Calculated properties

| Crystal | Space group | Case | Theory | Remark | Result |
|---|---|---|---|---|---|
| YWN3 | Pm | - | HSE06 | - | computed largest energy gap near the Fermi level 1.917 eV; computed energy separation between the highest filled and lowest empty states 1.917 eV |
| BaO3 | Aea2, no. 41 | P_O (5-fold site), doped with 16.7% phosphorus | r2SCAN | doubtful | computed largest energy gap near the Fermi level 0.903 eV |